* Al5P2As2Sb (Imm2): r2SCAN (remark: without LO-TO splitting) highest optical phonon frequency at Γ 435 cm⁻¹
* AuNb$_{6}$Pt (Pm$\bar{3}$): PBEsol+DMFT largest lasting magnetic moment of any d shell in the paramagnetic regime 0.172 Bohr magnetons, largest unscreened (instantaneous) d-shell local moment 1.746 Bohr magnetons, effective mass enhancement 1.134
* MgSe$_{2}$Te$_{2}$Zn$_{3}$ (Pm): PET-OMat-S (machine-learned potential) (remark: without LO-TO splitting) highest optical phonon frequency at Γ 268 cm⁻¹
* Ag$_{2}$Ga$_{2}$S$_{3}$Te (C2), -0.75% biaxial strain in the (010) plane: revPBE0 computed lowest direct band-gap energy E$_{dir}$ 2.623 eV, strain energy E$_{s}$ 0.546 meV/atom, average in-plane stress (tensile positive) -0.485 GPa
* CsRb3Pd2H8 (P-4): PBEsol volume per atom 21.2 A^3/atom
* CaLa$_{2}$Mg$_{3}$ (P4/mmm): PBEsol density of states N(E) averaged over approximately E$_{F}$ ± 0.4 eV 0.945 states/eV per atom, largest normal-mode wavenumber at the simulation cell's Brillouin-zone center 205.6 cm⁻¹
* Ge$_{4}$N$_{8}$SiSn (Pm): HSE06 longitudinal acoustic velocity (polycrystalline average) 7.237 km/s, transverse elastic wave velocity in the polycrystal 3.895 km/s, elastic Debye temperature θ$_{D}$ 556.6 K
* TlAlCl₂F₄ (C2/m, #12): PET-MAD-S 1.6 (machine-learned potential) Hill shear modulus 25.34 GPa, VRH-averaged elastic modulus E 60.81 GPa, ν$_{H}$ 0.200, longitudinal acoustic velocity (polycrystalline average) 3.693 km/s, transverse elastic wave velocity in the polycrystal 2.261 km/s, elastic Debye temperature θ$_{D}$ 295.9 K
* Y2ZrAs3 (I4/mmm): r2SCAN density of states N(E) averaged over approximately E$_{F}$ ± 0.2 eV 0.280 states/eV per atom
* Mg3HgO4 (Imm2): rMS-RPBEl computed lowest direct band-gap energy E$_{dir}$ 1.244 eV
* ordered GaAs$_{0.25}$P$_{0.75}$ (P$\bar{4}$3m): DSH computed band-gap energy 2.00 eV [lab value: GaAs0.25P0.75 (alloy, F-43m): band gap 2.12 eV (300 K, indirect, single-crystal epitaxial film, optical measurement)]
* FeS$_{6}$Sc$_{5}$ (P$\bar{3}$1m): r2SCAN (remark: not the ground state) computed band-gap energy 0.00 eV
* CaNb$_{2}$O$_{6}$ (calcium metaniobate) (C2/m), -1% biaxial strain in the (001) plane: PBEsol static relative permittivity 15.2 [lab value: unstrained CaNb2O6 (Pbcn): static permittivity 22.8 (298 K, component 11, at 5-500 kHz)]
* BaCdIn$_{3}$ (I$\bar{4}$m2): PBEsol C33 75.46 GPa, C44 22.14 GPa, ν$_{H}$ 0.286, longitudinal acoustic velocity (polycrystalline average) 3.186 km/s, transverse elastic wave velocity in the polycrystal 1.743 km/s, elastic Debye temperature θ$_{D}$ 189.8 K
* Ca2OTe (P4/nmm): WC computed band-gap energy 1.82 eV
* Be$_{2}$P$_{3}$SbSn$_{2}$ (C2), on the lattice of Be2Sn2P3As: TPSSh computed lowest direct band-gap energy E$_{dir}$ 0.895 eV